We ran HSE06 on a neutral Ge vacancy in LaGaGe (P3m1) (24-atom cell) and found that its calculated gap between filled and empty levels is 0.000 eV. We ran r2SCAN+rVV10 on the (110) facet of Sr2Mn2SnO8 (C2/m) (15.5 Å film) and found that its net magnetic moment is 0.46 μB per atom. We ran HSE06 on chalcopyrite silver selenogallate and found that its lattice constant a is 6.030 Å and its lattice constant c is 11.06 Å. When it is measured, a = 5.985, c = 10.9 Å (chalcopyrite, 298 K). We ran PBEsol+DMFT on neutral antisite Rh on the Na sublattice (Rh_Na) (site 2 of 2) in Na2LiRhCl6 (R3) (30-atom cell) and found that its largest lasting moment of a d shell in the paramagnet is 0.913 μB and its largest instantaneous moment of a d shell is 1.248 μB. We ran PBEsol on Cs6RbKAu4P4 (Cm) and found that its mean electron effective mass is 0.38 electron masses. When the (110) facet of Pd8Zn2Sb (C2/m) (11.6 Å film) is calculated with optPBE-vdW, the work function is 4.82 eV. When substitutional Ga on the Si site (Ga_Si) (next to 3 Ge, 3 Mo, 2 Si and 1 Ta) in TaMo3Ge4Si4 (Pm) (25% Ga) is calculated with vdW-DF-cx, the density of states within about 0.4 eV of the Fermi level is 0.414 states/eV per atom. When the (10-11) facet of Pt2PdIn4 (R-3m) (10.8 Å film) is calculated with r2SCAN+rVV10, the surface energy is 1.03 J/m². When N substituting for S (site 4 of 5) in W3MoS5Te3 (Pm) (1 in 10) is calculated with HSE06+D3(BJ) (remark: doubtful: it includes the strain energy of another functional's geometry), the substitution energy is 1.81 eV. When substitutional Pt on the Ir site (Pt_Ir) in TiIrCoAl (F-43m) (1 in 8) is calculated with r2SCAN+rVV10 (remark: doubtful: it includes the strain energy of another functional's geometry), the substitution energy is 0.03 eV. We ran PBEsol on TiPdZn2 (F-43m) and found that its bulk modulus is 146 GPa. When the (110) surface of Rb4HfTe4 (I-42m) (10.5 Å film) is calculated with HSE06, the ionization potential is 4.64 eV.